Simulation summary

Crystal, Case, Method, Minimum Ga-O distance to the leaving ligand in the reactant [angstrom], d_max(Ga-O) to the leaving ligand in the reactant [angstrom], Total bond order to the leaving ligand (Wiberg-Mayer analysis), q_Bader(leaving ligand) in the reactant [e], De (frozen fragment geometries) [kJ mol⁻¹]
gas-phase reaction Ga(tfac)3 → Ga(tfac)2 + tfac, tfac: trifluoroacetylacetonato, PBE0-D3(BJ), 1.959, 1.964, 0.87, -0.70, 497